Q: What does r2SCAN meta-GGA give for the (1 0 3) face of strontium titanium oxide Sr5Ti5O13 (P-1)?
A: The surface energy γ is 1.10 J/m2.

Q: What does r2SCAN meta-GGA give for the (301) surface of Nb4CrSi3 (I4/mcm)?
A: The surface energy γ is 2.48 J/m2.

Task: estimate the r2SCAN meta-GGA result for the (001) surface of Mg3Ga3Al (Imm2).
Answer: surface energy γ 0.78 J/m2

Q: What does r2SCAN+rVV10 give for a Ba3(BO3)As(10-12) slab (P6_3/mmc) (remark: may be polar)?
A: The surface energy γ is 1.23 J/m2.

Task: estimate the r2SCAN meta-GGA result for the (1 0 1) face of vanadium boride V2B3 (Cmcm).
Answer: surface energy γ 3.00 J/m2

Task: estimate the r2SCAN+rVV10 result for the (21-31) surface of Rb3CuTe2 (R-3c).
Answer: surface energy γ 0.30 J/m2

Q: What does r2SCAN meta-GGA give for the (0 1 0) face of BaCaSn2 intermetallic (Cmcm)?
A: The surface energy γ is 0.54 J/m2.

Q: What does r2SCAN meta-GGA give for the (1 0 0) face of nickel zinc germanide Ni2Zn3Ge (Fd-3m) (no spin)?
A: The surface energy γ is 1.23 J/m2.

Q: What does r2SCAN+rVV10 give for the (110) surface of Ag2CdSiTe2Se2 (C2)?
A: The surface energy γ is 0.39 J/m2.

Task: estimate the r2SCAN+rVV10 result for the (0 0 1) face of strontium scandium oxide SrSc2O2 (I4/mmm).
Answer: surface energy γ 0.81 J/m2

Q: What does r2SCAN+rVV10 give for the (1 0 0) face of cadmium arsenide CdAs2 (I4_122)?
A: The surface energy γ is 0.69 J/m2.

Task: estimate the r2SCAN meta-GGA result for the (2 1 1) face of yttrium nickel carbide YNiC2 (Amm2) (no spin).
Answer: surface energy γ 1.77 J/m2

Q: What does r2SCAN meta-GGA give for a CaGa2GeN4(1 0 3) slab (I-42m)?
A: The surface energy γ is 1.67 J/m2.

Task: estimate the r2SCAN meta-GGA result for the (12-31) surface of Sr3Al3NbSi2O14 (P321).
Answer: surface energy γ 1.43 J/m2

Q: What does r2SCAN meta-GGA give for the (010) surface of orthorhombic Ba2SiO4 (Pnma)?
A: The surface energy γ is 0.81 J/m2.

Task: estimate the r2SCAN meta-GGA result for the (011) surface of GaGe3C3N (Pm) (remark: may be polar).
Answer: surface energy γ 2.24 J/m2

Task: estimate the r2SCAN meta-GGA result for the (2 1 0) face of hafnium iridium germanide HfIrGe (Pnma).
Answer: surface energy γ 1.75 J/m2

Q: What does r2SCAN meta-GGA give for the (1 0 0) face of zinc indium gallium selenide ZnInGaSe4 (I-4)?
A: The surface energy γ is 0.47 J/m2.

Task: estimate the r2SCAN meta-GGA result for the (3 1 0) face of scandium titanium nitride Sc4TiN5 (I4/m).
Answer: surface energy γ 1.38 J/m2

Task: estimate the r2SCAN+rVV10 result for the (1 0 1) face of beryllium cadmium tin phosphide BeCdSn2P4 (I-4) (remark: may be polar).
Answer: surface energy γ 1.04 J/m2

Q: What does r2SCAN+U give for the (10-14) surface of Mg2Ni3O8 (R-3m) (no spin)?
A: The surface energy γ is 1.86 J/m2.

Task: estimate the r2SCAN meta-GGA result for the (20-21) face of lanthanum zinc chromium sulfide La3ZnCrS7 (P6_3) (remark: may be polar).
Answer: surface energy γ 0.72 J/m2

Q: What does r2SCAN meta-GGA give for a MnP-type WP(1 0 1) slab?
A: The surface energy γ is 1.53 J/m2.

Q: What does r2SCAN+rVV10 give for the (0 0 1) face of tantalum iodide TaI4 (C2/m)?
A: The surface energy γ is 0.15 J/m2.

Q: What does r2SCAN meta-GGA give for the (112) surface of Ta5W2 (I4/mmm)?
A: The surface energy γ is 2.98 J/m2.

Task: estimate the r2SCAN+rVV10 result for a Cu2HgSnTe2Se2(1 1 1) slab (C2).
Answer: surface energy γ 0.46 J/m2

Q: What does r2SCAN meta-GGA give for the (0001) face of TiTa6Nb2 intermetallic (P-3m1)?
A: The surface energy γ is 2.68 J/m2.

Q: What does r2SCAN meta-GGA give for a Nd5GeSe4(1 1 0) slab (I4/m)?
A: The surface energy γ is 0.77 J/m2.

Q: What does r2SCAN meta-GGA give for the (2 0 1) face of BiMg2O2(PO4) (Cmcm)?
A: The surface energy γ is 1.01 J/m2.

Q: What does r2SCAN meta-GGA give for the (001) surface of Ra4Al2O7 (P21/c) (remark: may be polar)?
A: The surface energy γ is 0.83 J/m2.

Q: What does r2SCAN meta-GGA give for a Mg2ScSbO6(10-14) slab (R3) (remark: may be polar)?
A: The surface energy γ is 1.80 J/m2.

Task: estimate the r2SCAN meta-GGA result for a dolomite-type MgSn(BO3)2(2-1-16) slab.
Answer: surface energy γ 1.27 J/m2